isolated N⁰–Zn⁰ atom pair, lowest-lying state found, measured from the free-atom dissociation limit by scalar-relativistic CCSD(T) (remark: not checked against measurements) => interaction energy (0.4 Å apart) 842.4 eV, interaction energy (0.45 Å apart) 588.7 eV, interaction energy (0.5 Å apart) 418.4 eV, interaction energy (0.6 Å apart) 224.2 eV, interaction energy (0.7 Å apart) 129.0 eV, interaction energy (0.8 Å apart) 77.92 eV